LDA run on (001)-oriented Ti2ZnN surface in Cmcm, film 6.2 angstroms in thickness finished: work function φ = 3.5 eV
PET-OMat-S (machine-learned potential) run on Pd8Zn2Sb in C2/m finished: V/N = 16 A^3/atom